Relaxed structures from a DFT study of Sn on Ga's site at the As core of the 30° Shockley partial in GaAs (F-43m)

They can include metastable forms and reference structures, such as a clean host or a free molecule. Learned potentials proposed many of the starting structures, and made any amorphous part.

The defect in the dipole's cell (As288Ga287Sn, charge -1), relaxed in r2SCAN:
576
Lattice="21.4436 -19.6645 0.9696 20.3312 19.6645 -0.8532 0 0 16.0337" pbc="T T T"
As 12.538 9.48 -0.355
Ga 28.723 10.219 -0.293
As 17.202 6.135 -0.173
As 24.153 6.119 -0.151
Ga 26.458 6.933 -0.207
As 19.491 9.394 -0.162
As 26.427 9.382 -0.213
Ga 21.806 10.204 -0.159
Ga 14.863 10.258 -0.23
As 14.873 12.71 -0.206
Ga 24.11 13.468 -0.158
As 21.915 2.849 -0.062
Ga 17.267 3.683 -0.097
Ga 24.218 3.668 -0.094
Ga 10.112 3.806 -0.051
Ga 19.519 6.941 -0.145
As 21.802 12.655 -0.127
Ga 17.201 13.506 -0.135
As 24.125 15.914 -0.086
As 17.255 15.957 -0.051
Ga 19.584 16.785 -0.028
As 19.719 -0.416 0.078
Ga 15.195 0.42 0.074
Ga 22.021 0.397 0.054
As 17.556 -3.684 0.221
Ga 26.857 -2.855 0.24
As 12.948 -0.456 0.153
Ga 12.976 -2.914 0.296
As 31.64 -3.575 0.394
Ga 10.729 -6.313 0.468
Ga 31.624 -6.054 0.493
As 10.752 -3.909 0.473
As 8.39 -7.014 0.586
Ga 6.085 -2.92 0.71
As 6.068 -0.461 0.849
Ga 33.999 -2.799 0.858
Ga 3.85 0.523 0.953
As 41.22 -0.422 1.087
Sn 7.668 3.841 1.141
Ga 38.933 0.415 1.15
As 4.392 2.895 1.152
As 34.157 -0.359 1.273
As 6.713 6.282 1.353
Ga 34.485 3.749 1.499
As 34.528 6.19 1.53
Ga 9.063 7.069 1.532
Ga 11.368 10.31 1.625
As 9.586 -0.624 1.744
As 32.186 2.996 1.67
As 13.71 6.144 1.729
Ga 29.909 6.994 1.667
As 29.893 9.432 1.688
As 11.556 2.801 1.809
Ga 27.677 3.677 1.849
As 27.623 6.132 1.788
Ga 16.028 6.956 1.817
As 16.013 9.414 1.79
As 22.964 9.387 1.841
Ga 18.334 10.219 1.841
Ga 25.273 10.199 1.8
As 25.264 12.647 1.827
As 18.442 2.858 1.932
As 25.38 2.855 1.914
Ga 13.825 3.681 1.875
Ga 20.751 3.67 1.932
As 20.684 6.123 1.868
Ga 22.995 6.935 1.855
As 18.344 12.675 1.873
Ga 20.662 13.49 1.889
Ga 23.022 16.776 1.946
As 30.037 -0.405 1.955
Ga 25.515 0.403 2.013
As 20.707 15.943 1.968
As 16.271 -0.414 2.13
As 23.215 -0.421 2.056
Ga 11.784 0.387 2.113
Ga 18.57 0.409 2.084
As 18.721 -16.786 2.199
Ga 21.037 -15.97 2.16
As 21.117 -13.51 2.24
Ga 23.445 -12.693 2.246
As 21.04 -3.687 2.197
Ga 16.403 -2.866 2.227
Ga 23.352 -2.872 2.197
Ga 16.501 -12.669 2.305
As 16.504 -10.218 2.331
As 23.454 -10.233 2.283
Ga 18.814 -9.407 2.286
Ga 25.779 -9.422 2.326
As 18.788 -6.953 2.275
As 25.769 -6.961 2.306
Ga 21.101 -6.14 2.258
As 14.11 -3.703 2.315
As 28.048 -3.673 2.288
Ga 30.37 -2.816 2.322
Ga 14.154 -6.156 2.354
Ga 28.091 -6.128 2.38
Ga 9.555 -3.01 2.4
Ga 32.165 0.657 2.373
As 30.487 -10.151 2.494
Ga 11.878 -9.444 2.463
As 11.862 -7.003 2.494
As 32.81 -6.891 2.538
Ga 7.237 -6.208 2.607
As 7.25 -3.768 2.658
Ga 7.477 0.341 2.708
Ga 35.151 -6.124 2.758
As 35.195 -3.672 2.842
Ga 37.55 -2.878 2.933
As 2.82 -0.43 2.955
Ga 0.543 0.422 3.026
As 37.786 -0.428 3.138
Ga 35.503 0.371 3.238
As 7.945 2.677 3.466
As 35.61 2.859 3.454
As 10.179 6.056 3.578
Ga 33.38 6.988 3.555
Ga 10.293 3.54 3.74
Ga 31.079 3.847 3.684
As 31.051 6.26 3.673
Ga 12.499 6.93 3.703
As 12.504 9.413 3.655
Ga 28.739 10.218 3.713
As 28.837 2.861 3.841
As 17.203 6.13 3.838
Ga 26.466 6.945 3.798
As 19.497 9.396 3.847
As 26.434 9.395 3.794
Ga 14.834 10.226 3.781
Ga 21.812 10.21 3.85
As 14.849 12.69 3.807
Ga 24.131 13.482 3.849
As 14.984 2.859 3.915
As 21.92 2.853 3.947
Ga 17.293 3.675 3.935
Ga 24.22 3.67 3.914
As 24.161 6.123 3.856
Ga 19.52 6.942 3.866
As 21.818 12.664 3.88
Ga 17.181 13.493 3.879
As 24.174 15.937 3.918
Ga 24.548 -16.007 4.044
Ga 28.908 0.381 3.981
As 17.232 15.947 3.969
Ga 19.559 16.777 3.986
As 19.763 -0.418 4.077
As 26.622 -0.42 4.061
Ga 15.063 0.41 4.114
Ga 22.057 0.402 4.052
As 22.19 -16.785 4.152
Ga 17.573 -15.963 4.221
As 24.598 -13.534 4.243
Ga 19.957 -12.688 4.249
As 17.574 -3.689 4.227
As 24.528 -3.693 4.224
Ga 19.875 -2.869 4.193
As 12.742 -0.45 4.231
As 17.642 -13.503 4.29
Ga 26.918 -12.696 4.34
As 19.968 -10.229 4.286
As 26.962 -10.226 4.346
Ga 15.351 -9.41 4.347
Ga 22.286 -9.415 4.283
As 15.327 -6.962 4.343
As 22.265 -6.959 4.271
Ga 17.63 -6.141 4.282
Ga 24.586 -6.148 4.294
Ga 12.943 -2.893 4.319
Ga 26.844 -2.863 4.257
As 13.052 -10.242 4.433
As 29.296 -6.911 4.417
As 31.657 -3.572 4.402
Ga 29.289 -9.381 4.472
Ga 10.671 -6.144 4.484
Ga 31.631 -6.052 4.505
As 10.636 -3.665 4.496
As 8.386 -7.001 4.597
Ga 6.161 -2.917 4.709
As 6.4 -0.457 4.801
Ga 34.038 -2.837 4.852
Ga 4.078 0.414 4.913
Ga 32.25 0.653 4.856
As 41.141 -0.425 5.115
As 4.231 2.875 5.146
Ga 38.858 0.419 5.195
As 34.374 -0.425 5.269
Ga 6.57 3.681 5.273
As 6.663 6.138 5.362
Ga 34.503 3.754 5.476
As 34.536 6.194 5.538
Ga 9.011 6.923 5.542
As 32.222 2.977 5.633
Ga 11.332 10.259 5.627
As 13.69 6.121 5.747
Ga 29.905 7 5.704
As 29.894 9.434 5.707
As 11.459 2.787 5.835
Ga 27.669 3.682 5.828
As 27.619 6.136 5.796
Ga 16.018 6.941 5.823
As 16.003 9.4 5.796
As 22.964 9.385 5.85
Ga 18.329 10.211 5.847
Ga 25.273 10.194 5.81
As 25.259 12.642 5.842
As 30.239 -0.346 5.949
As 25.374 2.855 5.925
Ga 13.776 3.661 5.88
Ga 20.764 3.671 5.948
As 20.688 6.123 5.876
Ga 22.998 6.934 5.861
As 18.343 12.666 5.877
Ga 20.663 13.486 5.891
Ga 23.03 16.779 5.938
As 18.46 2.857 5.955
As 20.714 15.941 5.965
As 16.305 -0.422 6.087
As 23.188 -0.424 6.084
Ga 18.596 0.406 6.061
Ga 25.477 0.402 6.052
As 18.712 -16.783 6.209
Ga 21.035 -15.96 6.159
As 21.109 -13.503 6.245
Ga 23.438 -12.692 6.241
As 21.036 -3.688 6.213
Ga 16.411 -2.873 6.224
Ga 23.347 -2.875 6.209
Ga 16.506 -12.664 6.309
As 16.504 -10.214 6.345
As 23.456 -10.23 6.287
Ga 18.814 -9.404 6.296
Ga 25.781 -9.408 6.335
As 18.786 -6.951 6.29
As 25.776 -6.947 6.314
Ga 21.098 -6.14 6.27
As 14.12 -3.713 6.303
As 28.07 -3.65 6.294
Ga 30.397 -2.778 6.322
Ga 11.646 0.372 6.308
Ga 11.879 -9.445 6.437
As 11.866 -7.005 6.433
Ga 14.163 -6.163 6.352
Ga 28.101 -6.109 6.39
As 30.456 -10.259 6.491
As 32.789 -6.928 6.548
Ga 7.23 -6.22 6.625
Ga 9.523 -3.01 6.62
As 7.226 -3.781 6.702
Ga 35.129 -6.143 6.776
As 35.17 -3.685 6.876
As 2.861 -0.419 6.893
Ga 7.35 0.431 6.923
Ga 37.521 -2.876 6.951
Ga 0.572 0.419 6.975
As 37.694 -0.417 7.191
As 9.518 -0.618 7.253
Ga 35.402 0.447 7.328
As 7.764 2.851 7.276
As 35.589 2.904 7.47
As 10.158 6.084 7.611
Ga 33.373 6.994 7.561
Ga 10.154 3.604 7.707
Ga 31.083 3.728 7.671
As 31.072 6.18 7.673
Ga 12.493 6.932 7.72
As 12.494 9.408 7.662
Ga 28.728 10.213 7.722
As 28.811 2.886 7.839
As 17.201 6.134 7.846
Ga 26.46 6.932 7.81
As 26.43 9.382 7.803
Ga 14.828 10.216 7.788
As 14.852 12.677 7.811
Ga 28.995 0.443 7.913
As 14.965 2.854 7.915
Ga 17.274 3.683 7.935
Ga 24.222 3.668 7.928
As 24.155 6.119 7.866
Ga 19.52 6.941 7.872
As 19.491 9.394 7.856
Ga 21.807 10.205 7.858
As 21.805 12.658 7.889
Ga 17.184 13.487 7.882
Ga 24.115 13.472 7.858
As 24.133 15.924 7.928
As 26.694 -0.406 8.037
As 21.92 2.849 7.964
As 17.243 15.942 7.963
Ga 19.573 16.775 7.985
As 22.185 -16.785 8.149
Ga 24.521 -15.966 8.141
As 19.722 -0.418 8.102
Ga 15.216 0.412 8.099
Ga 22.024 0.396 8.074
Ga 17.566 -15.956 8.228
As 24.589 -13.507 8.25
As 17.558 -3.684 8.244
As 24.538 -3.685 8.23
Ga 19.864 -2.869 8.206
As 12.971 -0.458 8.202
As 17.64 -13.499 8.299
Ga 19.954 -12.682 8.259
Ga 26.923 -12.698 8.327
As 19.971 -10.226 8.293
Ga 22.289 -9.413 8.289
As 22.271 -6.957 8.277
Ga 17.618 -6.138 8.295
Ga 24.591 -6.141 8.302
Ga 12.987 -2.918 8.323
Ga 26.855 -2.852 8.258
As 13.031 -10.221 8.442
As 26.953 -10.232 8.351
Ga 15.339 -9.409 8.36
As 15.311 -6.956 8.361
As 29.292 -6.935 8.418
As 31.638 -3.583 8.412
Ga 29.286 -9.413 8.467
Ga 10.732 -6.307 8.483
Ga 31.62 -6.065 8.513
As 10.756 -3.899 8.491
As 8.397 -7.022 8.599
Ga 6.096 -2.908 8.719
As 6.131 -0.435 8.847
Ga 33.995 -2.805 8.875
Ga 3.891 0.437 8.961
As 41.207 -0.427 9.095
Ga 38.922 0.412 9.163
As 4.202 2.881 9.189
As 34.154 -0.363 9.29
Ga 6.572 3.679 9.253
As 6.634 6.14 9.377
Ga 34.484 3.748 9.514
As 34.528 6.19 9.546
Ga 8.978 6.929 9.575
Ga 11.326 10.255 9.639
As 32.186 2.995 9.687
Ga 29.911 6.994 9.685
As 29.894 9.431 9.706
As 9.57 -0.627 9.78
As 11.405 2.818 9.8
As 13.688 6.129 9.754
As 27.625 6.133 9.806
Ga 16.016 6.944 9.833
As 15.999 9.401 9.806
Ga 25.272 10.195 9.815
As 25.262 12.642 9.843
As 25.384 2.855 9.934
Ga 13.73 3.671 9.869
Ga 27.68 3.678 9.868
As 20.685 6.12 9.883
Ga 22.996 6.932 9.871
As 22.963 9.384 9.857
Ga 18.324 10.211 9.856
As 18.335 12.666 9.888
Ga 20.654 13.482 9.903
As 30.036 -0.406 9.971
Ga 25.516 0.404 10.032
As 18.435 2.857 9.961
Ga 20.747 3.669 9.954
As 20.697 15.936 9.982
Ga 23.012 16.764 9.958
As 23.217 -0.422 10.075
Ga 11.749 0.399 10.129
Ga 18.57 0.408 10.107
As 18.707 -16.788 10.204
Ga 21.014 -15.958 10.158
As 21.042 -3.689 10.216
Ga 16.403 -2.863 10.25
Ga 23.353 -2.873 10.215
As 16.271 -0.41 10.163
As 21.105 -13.503 10.252
Ga 16.501 -12.669 10.32
Ga 23.429 -12.687 10.262
As 16.505 -10.219 10.349
As 23.449 -10.23 10.297
Ga 18.815 -9.407 10.303
Ga 25.775 -9.418 10.346
As 18.789 -6.954 10.294
As 25.766 -6.959 10.322
Ga 21.102 -6.143 10.276
As 14.108 -3.692 10.349
As 28.047 -3.674 10.301
Ga 30.368 -2.818 10.337
Ga 14.153 -6.149 10.378
Ga 28.089 -6.13 10.392
Ga 9.55 -3.016 10.422
Ga 32.164 0.655 10.39
As 30.446 -10.255 10.504
Ga 11.879 -9.442 10.479
As 11.862 -7 10.51
As 32.79 -6.932 10.553
Ga 7.237 -6.223 10.614
As 7.25 -3.788 10.657
Ga 7.469 0.407 10.742
Ga 35.132 -6.148 10.774
As 35.185 -3.69 10.857
Ga 37.541 -2.889 10.948
As 2.805 -0.439 10.961
Ga 0.527 0.414 11.03
As 37.781 -0.435 11.153
As 7.763 2.821 11.231
Ga 35.501 0.369 11.253
As 35.609 2.857 11.468
As 10.159 6.071 11.613
Ga 33.381 6.989 11.572
Ga 31.082 3.847 11.703
As 31.052 6.261 11.692
Ga 12.491 6.931 11.733
As 12.494 9.408 11.673
Ga 28.738 10.22 11.73
Ga 10.139 3.58 11.755
Ga 26.467 6.945 11.815
As 26.434 9.394 11.81
Ga 14.826 10.222 11.799
As 14.845 12.685 11.823
As 14.906 2.866 11.923
As 28.841 2.861 11.859
Ga 17.238 3.672 11.941
Ga 24.221 3.67 11.932
As 17.197 6.126 11.85
As 24.162 6.122 11.873
Ga 19.516 6.935 11.879
As 19.49 9.389 11.861
Ga 21.805 10.201 11.864
As 21.808 12.654 11.895
Ga 17.177 13.489 11.896
Ga 24.119 13.466 11.865
As 24.152 15.915 11.932
Ga 28.91 0.381 11.997
As 21.921 2.851 11.964
As 17.228 15.944 11.985
Ga 19.556 16.774 12.003
Ga 24.447 -15.959 12.148
As 19.764 -0.419 12.098
As 26.624 -0.421 12.078
Ga 15.033 0.421 12.134
Ga 22.058 0.4 12.07
As 22.132 -16.788 12.151
Ga 17.57 -15.964 12.235
As 17.574 -3.689 12.247
As 24.528 -3.694 12.241
Ga 19.876 -2.871 12.211
As 17.64 -13.505 12.307
As 24.579 -13.504 12.268
Ga 19.954 -12.687 12.271
Ga 26.919 -12.696 12.35
As 19.968 -10.229 12.304
Ga 22.287 -9.418 12.304
As 22.266 -6.961 12.289
Ga 17.631 -6.141 12.301
Ga 24.586 -6.148 12.313
Ga 12.923 -2.855 12.34
Ga 26.845 -2.864 12.272
As 12.698 -0.399 12.269
As 26.949 -10.228 12.363
Ga 15.351 -9.411 12.365
As 15.327 -6.963 12.361
As 29.293 -6.92 12.421
As 31.655 -3.576 12.415
As 13.052 -10.241 12.45
Ga 29.278 -9.391 12.473
Ga 10.669 -6.144 12.499
Ga 31.626 -6.058 12.516
As 10.63 -3.667 12.515
As 8.383 -7 12.612
Ga 6.139 -2.966 12.694
As 6.348 -0.529 12.753
Ga 34.036 -2.84 12.867
Ga 4.049 0.398 12.925
Ga 32.252 0.652 12.873
As 41.141 -0.428 13.131
Ga 38.857 0.415 13.208
As 4.114 2.856 13.162
Ga 6.429 3.618 13.159
As 34.375 -0.427 13.286
As 6.653 6.094 13.364
Ga 34.507 3.754 13.495
As 34.537 6.194 13.555
Ga 8.993 6.957 13.562
Ga 11.33 10.27 13.645
As 32.225 2.976 13.651
Ga 29.904 7.003 13.722
As 29.891 9.438 13.726
Ga 27.67 3.682 13.845
As 13.701 6.123 13.759
As 27.618 6.137 13.814
Ga 16.022 6.942 13.836
As 16.007 9.403 13.811
Ga 25.269 10.191 13.826
As 11.296 2.883 13.95
As 25.376 2.854 13.941
Ga 13.669 3.651 13.896
As 20.684 6.121 13.891
Ga 22.995 6.931 13.876
As 22.96 9.382 13.865
Ga 18.331 10.211 13.861
As 25.254 12.637 13.858
As 18.344 12.667 13.892
Ga 20.662 13.485 13.907
As 30.24 -0.347 13.965
As 18.441 2.857 13.952
Ga 20.75 3.669 13.954
As 20.711 15.939 13.982
Ga 23.026 16.776 13.958
As 16.291 -0.417 14.098
As 23.19 -0.425 14.101
Ga 18.584 0.408 14.073
Ga 25.479 0.401 14.069
As 18.703 -16.786 14.225
Ga 21.021 -15.961 14.19
As 21.037 -3.689 14.23
Ga 16.403 -2.868 14.238
Ga 23.348 -2.875 14.227
As 21.103 -13.504 14.267
Ga 16.507 -12.666 14.329
Ga 23.431 -12.693 14.284
As 23.455 -10.231 14.311
Ga 18.815 -9.407 14.316
As 18.787 -6.954 14.308
As 25.775 -6.948 14.332
Ga 21.1 -6.142 14.288
As 14.111 -3.705 14.311
As 28.071 -3.652 14.307
Ga 30.398 -2.779 14.335
Ga 11.564 0.451 14.347
As 16.506 -10.217 14.361
Ga 25.781 -9.409 14.357
As 11.864 -7.006 14.45
Ga 14.158 -6.158 14.364
Ga 28.101 -6.112 14.399
As 30.443 -10.233 14.499
Ga 11.878 -9.445 14.453
As 32.789 -6.919 14.561
Ga 7.223 -6.217 14.641
Ga 9.517 -3.017 14.64
As 7.212 -3.783 14.711
Ga 35.131 -6.137 14.792
As 35.172 -3.68 14.892
As 2.859 -0.43 14.92
Ga 7.221 0.285 14.885
As 7.742 2.62 14.89
Ga 37.524 -2.873 14.97
Ga 0.576 0.418 14.992
As 37.701 -0.414 15.211
As 9.468 -0.635 15.262
Ga 35.407 0.448 15.345
As 35.594 2.904 15.491
As 10.245 6.253 15.592
Ga 33.373 6.994 15.578
Ga 31.083 3.728 15.688
As 31.071 6.18 15.69
Ga 12.558 7.023 15.716
Ga 28.995 0.441 15.929
As 14.961 2.861 15.906
As 28.812 2.885 15.856
As 26.695 -0.408 16.054
As 22.175 -16.788 16.169
As 24.539 -3.686 16.248
Ga 19.861 -2.868 16.22
Ga 17.574 -15.958 16.254
Ga 24.527 -16.016 16.258
As 17.641 -13.501 16.32
As 24.59 -13.536 16.275
Ga 19.957 -12.687 16.285
Ga 26.919 -12.714 16.306
As 19.972 -10.229 16.314
Ga 22.29 -9.414 16.311
As 22.272 -6.957 16.297
Ga 17.617 -6.138 16.309
Ga 24.593 -6.142 16.32
As 26.959 -10.239 16.368
Ga 15.339 -9.41 16.374
As 15.31 -6.958 16.37
As 29.292 -6.918 16.433
As 13.03 -10.221 16.459
Ga 29.286 -9.389 16.48
